DFT results

Q: What does r2SCAN+rVV10 give for the reaction SiPh(OMe)3 → C9H13O3Si* + H* (by C-H scission, with the H going to the surface's N; SiPh(OMe)3 = trimethoxy(phenyl)silane) on bare TiN(100) (1.16 nm² cell)?
A: The H-N distance at the transition state (a bond that the reaction forms) is 1.26 Å, the C-H distance at the transition state (a bond that the reaction breaks) is 1.54 Å and the lower bound on the transition state's imaginary frequency is 1228 cm-1.

Task: estimate the r2SCAN+rVV10 result for the reaction O-H* + SiMe3(NMe2) → O-SiMe3* + HNMe2 (SiMe3(NMe2) = (dimethylamino)trimethylsilane) on (OH + H)/Si(100)-(2×1) (1 OH and 1 H per dimer, all OH on the same side of the row) (surface cell area 1.18 nm²).
Answer: H-N distance at the transition state (a bond that the reaction forms) 1.03 Å, Si-O distance at the transition state (a bond that the reaction forms) 2.25 Å, O-H distance at the transition state (a bond that the reaction breaks) 1.76 Å, Si-N distance at the transition state (a bond that the reaction breaks) 1.92 Å, lower bound on the transition state's imaginary frequency 110 cm-1 and zero-point correction to the transition-state energy (relative to the separated reactants) 0.13 eV

Task: estimate the r2SCAN+rVV10 result for the reaction N-H* + Ti(NMe2)4 → N-Ti(NMe2)3* + HNMe2 (first ligand exchange) on β-Si3N4(0001) with 6.0 NH2 and 6.0 NH per nm² (1.50 nm² cell).
Answer: H-N distance at the transition state (a bond that the reaction forms) 1.23 Å, Ti-N distance at the transition state (a bond that the reaction forms) 2.39 Å, N-H distance at the transition state (a bond that the reaction breaks) 1.36 Å, Ti-N distance at the transition state (a bond that the reaction breaks) 2.14 Å and lower bound on the transition state's imaginary frequency 1123 cm-1

Task: estimate the r2SCAN+rVV10 result for the reaction O-W(NtBu)2(NMe2)* + H2O → O-W(NtBu)2(OH)* + HNMe2 (co-reactant's ligand exchange; following O-H* + W(NtBu)2(NMe2)2 → O-W(NtBu)2(NMe2)* + HNMe2; the grafted W is bonded to one O and one OH of the surface) on non-crystalline InGaZnO4 with 6.9 surface OH per nm² (1.16 nm² supercell) (remark: one patch of a glass that a learned potential made).
Answer: H-N distance at the transition state (a bond that the reaction forms) 1.43 Å, W-O distance at the transition state (a bond that the reaction forms) 2.28 Å, O-H distance at the transition state (a bond that the reaction breaks) 1.10 Å, W-N distance at the transition state (a bond that the reaction breaks) 2.17 Å and lower bound on the transition state's imaginary frequency 430 cm-1

Task: estimate the r2SCAN+rVV10 result for the reaction O-H* + SiMe3(NMe2) → O-SiMe3* + HNMe2 (first ligand exchange) on OH-covered wurtzite ZnO(0001) with 5.6 bridging OH groups per nm² (1.08 nm² supercell) (remark: the polar slab has an unscreened field).
Answer: H-N distance at the transition state (a bond that the reaction forms) 1.68 Å, Si-O distance at the transition state (a bond that the reaction forms) 1.72 Å, O-H distance at the transition state (a bond that the reaction breaks) 1.00 Å, Si-N distance at the transition state (a bond that the reaction breaks) 2.32 Å and lower bound on the transition state's imaginary frequency 120 cm-1

Task: estimate the r2SCAN+rVV10 result for the reaction N-H* + Sn(NMe2)4 → N-Sn(NMe2)3* + HNMe2 (first ligand exchange) on α-cristobalite SiO2(101) with 4.9 × 10¹⁴ NH2 groups per cm² (1.63 nm² supercell) (remark: the surface is metastable, as it has a lower form).
Answer: H-N distance at the transition state (a bond that the reaction forms) 1.28 Å, Sn-N distance at the transition state (a bond that the reaction forms) 2.42 Å, N-H distance at the transition state (a bond that the reaction breaks) 1.32 Å, Sn-N distance at the transition state (a bond that the reaction breaks) 2.17 Å and lower bound on the transition state's imaginary frequency 1155 cm-1

Q: What does r2SCAN+rVV10 give for the reaction O-H* + Zr(NEtMe)4 → O-Zr(NEtMe)3* + HNEtMe (first ligand exchange) on hydroxylated m-ZrO2(001) (7.5 bridging OH nm⁻²) (1.07 nm² supercell) (remark: crowded by its periodic images)?
A: The H-N distance at the transition state (a bond that the reaction forms) is 1.39 Å, the Zr-O distance at the transition state (a bond that the reaction forms) is 2.17 Å, the O-H distance at the transition state (a bond that the reaction breaks) is 1.14 Å, the Zr-N distance at the transition state (a bond that the reaction breaks) is 2.23 Å and the lower bound on the transition state's imaginary frequency is 448 cm-1.

Q: What does r2SCAN+rVV10 give for the reaction O-H* + Hf(NMe2)4 → O-Hf(NMe2)3* + HNMe2 (first ligand exchange) on 4H-SiC(0001), with one OH on each top Si atom (0.98 nm² supercell) (remark: on the hexagonally stacked one of this polytype's two terraces)?
A: The H-N distance at the transition state (a bond that the reaction forms) is 1.35 Å, the Hf-O distance at the transition state (a bond that the reaction forms) is 3.12 Å, the O-H distance at the transition state (a bond that the reaction breaks) is 1.17 Å, the Hf-N distance at the transition state (a bond that the reaction breaks) is 2.15 Å and the lower bound on the transition state's imaginary frequency is 717 cm-1.

Q: What does r2SCAN+rVV10 give for the reaction O-H* + (O)2Hf(NEtMe)2* → (O)3Hf(NEtMe)* + HNEtMe (later ligand exchange; following O-H* + Hf(NEtMe)4 → O-Hf(NEtMe)3* + HNEtMe and then O-H* + O-Hf(NEtMe)3* → (O)2Hf(NEtMe)2* + HNEtMe; the grafted Hf is bonded to three O of the surface) on hydroxylated m-HfO2(001) (7.6 bridging OH nm⁻²) (1.06 nm² supercell)?
A: The H-N distance at the transition state (a bond that the reaction forms) is 1.51 Å, the Hf-O distance at the transition state (a bond that the reaction forms) is 2.12 Å, the O-H distance at the transition state (a bond that the reaction breaks) is 1.10 Å, the Hf-N distance at the transition state (a bond that the reaction breaks, shorter of two) is 2.21 Å, the Hf-N distance at the transition state (a bond that the reaction breaks, longer of two) is 4.45 Å and the lower bound on the transition state's imaginary frequency is 572 cm-1.